Simulation summary

[HISS] Mg₃Ca [Fm-3m, cubic]: calculated band gap Eg = 0.00 eV
[r2SCAN] ordered LuW₀.₅Mo₀.₅ [P4mm, tetragonal]: calculated band gap Eg = 0.00 eV
[mTASK] BaCdCu2P2 [P-3m1]: calculated band gap Eg = 0.00 eV
[HSE06] Mg₂AlGa₃O₈ [R-3m, rhombohedral], shear strain of +3% between the [11-20] and [1-100] directions: calculated band gap Eg = 5.36 eV
[B3PW91] BiSbV₂O₈ [P2, monoclinic]: calculated band gap Eg = 4.03 eV
[HSE06] RuMo₃CN [Imm2, orthorhombic]: calculated band gap Eg = 0.00 eV
[PBE0] Sr₂HfS₄ [I4/mmm, tetragonal]: calculated band gap Eg = 1.98 eV
[ωB97X] SbN₉ [R-3, rhombohedral]: calculated band gap Eg = 8.13 eV